Q: What does PET-OMat-S (machine-learned potential) give for Sc4HfTiIn6 in I4/mmm?
A: The lowest zone-center optical phonon frequency (negative if imaginary) is 62.78 cm^-1.

Task: estimate the r2SCAN result for Al3As4In3Sb2 in P3m1 (at 1 GPa) (remark: without LO-TO splitting).
Answer: highest-frequency Γ mode without LO–TO splitting 375 cm^-1

Q: What does SOGGA give for CuO8W2Y in P-1?
A: The formation energy is -2.2 eV atom⁻¹.

Task: estimate the optB88-vdW result for Hf4Sb3AsBi4 in I4mm.
Answer: formation energy -0.1 eV atom⁻¹

Q: What does r2SCAN give for Li2SnO3 in C2/c?
A: The formation energy is -2.0 eV atom⁻¹.

Q: What does r2SCAN give for MgPb4Se5 in C2/m?
A: The mean atomic volume is 28 A^3/atom.

Q: What does PBEsol give for Na2CuRhCl6 in R3?
A: The lowest zone-center optical phonon frequency (negative if imaginary) is 65.93 cm^-1.

Task: estimate the PET-OMat-S (machine-learned potential) result for chalcopyrite AgAlS2 in I-42d (+2.4% biaxial strain in the (110) plane).
Answer: lowest zone-center optical phonon frequency (negative if imaginary) 33.46 cm^-1

Task: estimate the r2SCAN result for CaCu4La in Imm2.
Answer: mean atomic volume 19 A^3/atom

Q: What does PBEsol give for C15b Cu4MgSn?
A: The mean atomic volume is 14 A^3/atom.

Task: estimate the PET-OMat-S (machine-learned potential) result for AlZn3 in R-3m (-1.5% biaxial strain in the (0001) plane).
Answer: lowest zone-center optical phonon frequency (negative if imaginary) 98.02 cm^-1

Q: What does revTPSS give for CGe2Sn3 in I-4m2 (-1% uniaxial strain along [001])?
A: The density of states N(E) averaged over approximately E_F ± 0.2 eV is 0.148 states/eV per atom.

Q: What does vdW-DF2 give for Hf2SSe5Sn in Cm (+1% uniaxial strain along [010])?
A: The mean atomic volume is 29 A^3/atom.

Q: What does r2SCAN give for HfIn3Sc3Se8 in R-3m (remark: doubtful: the gap is so narrow that the bands may be inverted)?
A: The m_e* is 0.56 m_e.

Task: estimate the TASK result for As4CuTi2 in P-4m2.
Answer: calculated bandgap energy 0.0 eV

Q: What does PBEsol+SOC give for AgAlTe3Zn in Cm?
A: The m_e* is 0.08 m_e.